Simulation summary

[PET-OMAD-S (machine-learned potential)] NbOsRh2 [C2/m]: volume = 14.3 Å3/atom